InGaZnO4 in the amorphous phase, O atom (bonded to 2 In and 1 Ga; 3.42 Å from the defect) at an O vacancy holding two H (charge 0; as two H on metals; the missing O was bonded to 1 In and 2 Ga; nearest metals Ga at 2.0 Å, Ga at 2.0 Å, In at 2.4 Å, Zn at 2.9 Å and Zn at 3.0 Å) by LAK on r2SCAN geometries (remark: such values missed their lab check; a learned potential made the glass) => electric quadrupole coupling constant C_Q of the O-17 nucleus 3.50 MHz